Computed values

YPt2Cu2 (I4/mmm, tetragonal) / r2SCAN meta-GGA / cell length a 3.769 angstrom / c-axis lattice parameter 12.11 angstrom
Hf2PdCu (P4/mmm, tetragonal), Zr(Hf) center, substitution level 1/16 / r2SCAN meta-GGA / cell length a 3.271 angstrom / c-axis lattice parameter 6.503 angstrom / mean dopant–neighbour distance over the 14 closest atoms 3.048 angstrom / atomic volume change ΔΩ/Ω_0 0.213 %
ordered Cd0.5Zn0.5Te (P3m1, trigonal), I(Te) center (next to 1 Cd and 3 Zn), substitution level 1/18 / r2SCAN meta-GGA / cell length a 4.513 angstrom / c-axis lattice parameter 7.359 angstrom / mean dopant–neighbour distance over the 4 closest atoms 3.008 angstrom / atomic volume change ΔΩ/Ω_0 1.894 %
Ge5Si5C2 (P1) / r2SCAN meta-GGA / cell length a 3.642 angstrom / unit cell dimension b 6.429 angstrom / c-axis lattice parameter 9.719 angstrom
CdHgSeTe (P-4m2), Al substituting for Cd, 1 in 8 / r2SCAN meta-GGA / cell length a 4.507 angstrom / c-axis lattice parameter 12.66 angstrom / mean dopant–neighbour distance over the 4 closest atoms 2.549 angstrom / atomic volume change ΔΩ/Ω_0 -0.201 %
Zr5Ru (C2/m, monoclinic) / r2SCAN meta-GGA / cell length a 11.01 angstrom / unit cell dimension b 3.318 angstrom / c-axis lattice parameter 7.393 angstrom
HfNb2CN2 (I4mm) / r2SCAN meta-GGA / cell length a 3.151 angstrom / c-axis lattice parameter 13.65 angstrom / theoretical density 9.906 g/cm^3 / avg. NN distance r_NN 2.198 angstrom / separation of the closest pair of atoms 2.166 angstrom
Hf4ZrSe6Te4 (P3m1, trigonal), Sb(Te) center (site 2 of 4), substitution level 1/12 / r2SCAN+D3(BJ) / cell length a 3.827 angstrom / c-axis lattice parameter 32.38 angstrom / mean dopant–neighbour distance over the 3 closest atoms 2.904 angstrom / atomic volume change ΔΩ/Ω_0 -0.431 %
La3Ni2Au2 (P-1) / r2SCAN meta-GGA / cell length a 3.990 angstrom / unit cell dimension b 5.950 angstrom / c-axis lattice parameter 8.065 angstrom / theoretical density 9.191 g/cm^3 / avg. NN distance r_NN 2.729 angstrom / mean nearest-neighbour (NN) distance of lanthanum for a coordination number of 8 3.132 angstrom
ordered InP0.75Sb0.25 (Pmm2, orthorhombic), As(P) center (site 1 of 2), substitution level 1/12 / r2SCAN meta-GGA / cell length a 4.295 angstrom / unit cell dimension b 8.606 angstrom / c-axis lattice parameter 6.071 angstrom / mean dopant–neighbour distance over the 4 closest atoms 2.654 angstrom / atomic volume change ΔΩ/Ω_0 0.624 %
Ni3Cu3S8 (R-3m), Au substituting for Cu (6-fold site), 1 in 6 / r2SCAN meta-GGA / cell length a 6.793 angstrom / c-axis lattice parameter 16.82 angstrom / mean dopant–neighbour distance over the 6 closest atoms 2.451 angstrom / atomic volume change ΔΩ/Ω_0 1.980 %
Cd3Zn4O7 (Cm, monoclinic), Fe(Zn) center (site 1 of 4), substitution level 1/12 / r2SCAN meta-GGA / cell length a 5.786 angstrom / unit cell dimension b 3.337 angstrom / c-axis lattice parameter 19.82 angstrom / mean dopant–neighbour distance over the 4 closest atoms 1.946 angstrom / atomic volume change ΔΩ/Ω_0 0.363 %
NiAs-type ScTe (P63/mmc), B substituting for Te, 25% B / r2SCAN meta-GGA / cell length a 3.870 angstrom / c-axis lattice parameter 7.113 angstrom / mean dopant–neighbour distance over the 6 closest atoms 2.636 angstrom / atomic volume change ΔΩ/Ω_0 -10.11 %
1T-PtS2 (P-3m1), Pb substituting for Pt, 1 in 9 / r2SCAN+rVV10 / cell length a 3.575 angstrom / c-axis lattice parameter 5.310 angstrom / mean dopant–neighbour distance over the 6 closest atoms 2.637 angstrom / atomic volume change ΔΩ/Ω_0 4.962 %
MgFeRh4Al2 (P4/mmm), Zn substituting for Al (site 1 of 2), 1 in 8 / r2SCAN meta-GGA / cell length a 4.243 angstrom / c-axis lattice parameter 6.006 angstrom / mean dopant–neighbour distance over the 8 closest atoms 2.597 angstrom / atomic volume change ΔΩ/Ω_0 0.052 %
MoPd12 (Im-3, cubic) / r2SCAN meta-GGA / cell length a 7.382 angstrom / theoretical density 11.34 g/cm^3 / avg. NN distance r_NN 2.644 angstrom / separation of the closest pair of atoms 2.644 angstrom